Q: What does PBEsol give for the Σ3 (22-1)/(001)[1-10] asymmetric tilt grain boundary in fcc Cu (tension ⊥ GB, T = 0 K, fixed lateral cell, 42-site bicrystal, min. width 2.5 Å, GB–GB distance 13 Å, E_cut 450 eV, ε vs. clean bicrystal length, tension > 0) (remark: not fully relaxed)?
A: The normal stress (at 20.25% strain) is 14.8 GPa and the normal stress (at 21% strain) is 15.0 GPa.